Calculated properties

When Si3CGe2 (11-20) [#156] (5.5 Å film) is calculated with PET-OMAD-S (machine-learned potential), the γ_surf is 0.85 J/m2.